Calculated properties

When a Ga atom (bonded to 5 O at 1.87 to 2.10 Å) in amorphous InGaZnO₄ cooled from the melt at 270 K/ps (defect-free, melt-quenched sample 7) is calculated with LAK on r2SCAN geometries (remark: such values missed their lab check; a learned potential made the glass), the quadrupole coupling C_Q of ⁷¹Ga is -12.7 MHz.